First-principles data

When holes in Ge2S3 (Pnma) is calculated with HSE06 with spin–orbit coupling, the S (900 K, doping 1e+18 cm⁻³) is 350 μV/K, the S (900 K, doping 1e+19 cm⁻³) is 449 μV/K, the S (900 K, doping 1e+20 cm⁻³) is 260 μV/K and the S (900 K, doping 1e+21 cm⁻³) is 85 μV/K.
When Y3GaC (Pm-3m) is calculated with r²SCAN with spin–orbit coupling (remark: The undoped crystal's own electrons and holes change the coefficient by 10 μV/K or more up to 10²⁰ per cm³ at 300 K, up to 10²⁰ at 600 K and up to 10²¹ at 900 K, and the second set's often at heavier doping and lower temperature too. Those values, of which some even have their sign reversed, hang on the overlap, and on giving electrons and holes the same relaxation time. r2SCAN can close a real gap. HSE06 gives these bands no gap), the intrinsic thermopower at 300 K is -35 μV/K, the intrinsic thermopower at 600 K is -21 μV/K and the intrinsic thermopower at 900 K is -17 μV/K.
We ran r²SCAN+U on Ni1 O12 Ru2 Sr6 (C2/m, No. 12) (remark: without LO-TO splitting) and found that its highest optical phonon frequency at Γ is 788 cm^-1.
We ran r²SCAN and PBEsol+U on Fe2 O1 Te3 Zn2 (P-4m2, No. 115) and found that its max. polar LO freq. is 349 cm^-1.
We ran r2SCAN on Al1 Cu1 F6 (R-3, No. 148) (evaluated at temperature T = 600 K) and found that its lattice thermal conductivity along the a axis is 6.6 W m⁻¹ K⁻¹, its b-direction phonon thermal conductivity kph is 6.6 W m⁻¹ K⁻¹ and its c-axis phonon thermal conductivity kph is 9.3 W m⁻¹ K⁻¹.
We ran r2SCAN on Al2 O4 Sr1 (C2, No. 5) and found that its dimensionless Fröhlich coupling strength for electrons is 3.22, its electron polaron binding energy Ep is 158 meV, its polaron mass for electrons is 0.87 m_e and its mean polar LO phonon energy is 47 meV.
When electrons as charge carriers in Hf1 Se2 (R-3m, No. 166) is calculated with r²SCAN with spin–orbit coupling (remark: The undoped crystal's own electrons and holes change the coefficient by 10 μV/K or more up to 10¹⁸ per cm³ at 600 K and up to 10¹⁹ at 900 K, and the second set's often at heavier doping and lower temperature too. Those values hang on the gap, and on giving electrons and holes the same relaxation time. r2SCAN usually makes a gap too narrow. HSE06 gives these bands a gap of 0.83 eV), the S (300 K, doping 1e+18 cm⁻³) is -536 μV/K, the S (300 K, doping 1e+19 cm⁻³) is -340 μV/K, the S (300 K, doping 1e+20 cm⁻³) is -157 μV/K and the S (300 K, doping 1e+21 cm⁻³) is -45 μV/K.
When F3 K1 O1 Te1 (P21, No. 4) is calculated with r2SCAN, the heat capacity per unit mass at constant volume and 298 K is 0.534 kJ/(kg K).
We ran r²SCAN with spin–orbit coupling on NaAuSe2 (P21/c) (remark: The undoped crystal's own electrons and holes change the coefficient by 10 μV/K or more up to 10¹⁹ per cm³ at 900 K, and the second set's often at heavier doping and lower temperature too. Those values hang on the gap, and on giving electrons and holes the same relaxation time. r2SCAN usually makes a gap too narrow. HSE06 gives these bands a gap of 1.56 eV) and found that its intrinsic conductivity normalised by the relaxation time τ at 600 K is 0.00030 ×10¹⁸ per Ω m s and its intrinsic conductivity normalised by the relaxation time τ at 900 K is 0.018 ×10¹⁸ per Ω m s.
When Ga1 O8 V3 (Cm, No. 8) is calculated with r²SCAN+U, the computed smallest valence-to-conduction band separation at the same k-point is 0.75 eV.
We ran r²SCAN and r²SCAN+rVV10 on ordered MgTe0.8Se0.2 (P3m1, No. 156) and found that its static dielectric constant κ is 7.3.
When β-In2S3 is calculated with r2SCAN, the thermal pressure slope ∂Pth/∂T along a at 300 K is 1.6 MPa/K, the thermal pressure slope ∂Pth/∂T along b at 300 K is 1.6 MPa/K and the thermal pressure slope ∂Pth/∂T along c at 300 K is 1.5 MPa/K.
We ran r²SCAN+U on FeAlF5 (Immm) and found that its formation energy is -3.29 eV/atom.
When Ag1 In1 Mo1 O5 (C2/c, No. 15) is calculated with r2SCAN (remark: has imaginary modes; without LO-TO splitting), the highest optical phonon frequency at Γ is 914 cm^-1.
We ran r2SCAN on SnP3 (R-3m) and found that its phonon energy at 50% accumulation of the 77 K electrical resistivity is 12 meV.
We ran HSE06 with spin–orbit coupling on valence-band holes in Al1 Cu1 S1 Te1 (I212121, No. 24) and found that its S (900 K, doping 1e+18 cm⁻³) is 752 μV/K, its S (900 K, doping 1e+19 cm⁻³) is 554 μV/K, its S (900 K, doping 1e+20 cm⁻³) is 362 μV/K and its S (900 K, doping 1e+21 cm⁻³) is 182 μV/K.